Calculated properties

- GaCd$_2$CuTe$_4$ (space group #31): DFT (PBEsol) hole eff. mass (directional harmonic avg.) 0.129 mₑ, median of the optical transition energies 3.569 eV